PdAu6In2 in C2/m was studied in DFT (PBEsol) (remark: without LO-TO splitting), where its highest optical phonon frequency at Γ equals 151 1/cm.
Within PET-MAD-S 1.6 (machine-learned potential), MgHg2SeTe2 in Cm (remark: without LO-TO splitting) is found to have a highest optical phonon frequency at Γ of 273 1/cm.
CuAl$_{8}$ in #139 was studied in PET-OMAD-S (machine-learned potential) (remark: without LO-TO splitting), where its highest optical phonon frequency at Γ equals 311 1/cm.
Within DFT (PBEsol), Sc$_{3}$Pt$_{4}$In in #166 (remark: without LO-TO splitting) is found to have a highest optical phonon frequency at Γ of 266 1/cm.
Within PET-OMat-S (machine-learned potential), Sc$_{4}$RuZnGa$_{2}$ in #166 (remark: without LO-TO splitting) is found to have a highest optical phonon frequency at Γ of 247 1/cm.
ordered Cd$_{0.75}$Hg$_{0.25}$S$_{0.5}$Se$_{0.5}$ in #160 was studied in Stillinger-Weber (force field) (remark: without LO-TO splitting), where its highest optical phonon frequency at Γ equals 357 1/cm.
Within SevenNet-l3i5 (machine-learned potential), BaCuBSe3 in C2/m (remark: without LO-TO splitting) is found to have a highest optical phonon frequency at Γ of 701 1/cm.
VPd3Cu2 in P4/mmm was studied in PET-MAD-S 1.6 (machine-learned potential) (remark: without LO-TO splitting), where its highest optical phonon frequency at Γ equals 265 1/cm.
TaRh in #51 was studied in PBEsol+SOC (remark: without LO-TO splitting), where its highest optical phonon frequency at Γ equals 211 1/cm.
Within DFT (PBEsol), BaAu$_{2}$Sn in #166 (remark: without LO-TO splitting) is found to have a highest optical phonon frequency at Γ of 138 1/cm.
Within MACE-MPA-0 (machine-learned potential), MnAlSi in #129 (remark: without LO-TO splitting) is found to have a highest optical phonon frequency at Γ of 334 1/cm.
Pt$_{4}$PdCu$_{4}$ in #139 was studied in PET-OMAD-S (machine-learned potential) (remark: without LO-TO splitting), where its highest optical phonon frequency at Γ equals 211 1/cm.
Within DFT (PBEsol), Ti$_{5}$TaCo$_{6}$ in #65 (remark: without LO-TO splitting) is found to have a highest optical phonon frequency at Γ of 308 1/cm.
Within PET-OMAD-S (machine-learned potential), TiNb$_{7}$ in #139 (remark: without LO-TO splitting) is found to have a highest optical phonon frequency at Γ of 221 1/cm.
Cs$_{2}$ZrCl$_{4}$Br$_{2}$ in #12 was studied in MACE-MPA-0 (machine-learned potential) (remark: without LO-TO splitting), where its highest optical phonon frequency at Γ equals 288 1/cm.
YPtPdIn in F-43m was studied in PET-MAD-S 1.6 (machine-learned potential) (remark: without LO-TO splitting), where its highest optical phonon frequency at Γ equals 172 1/cm.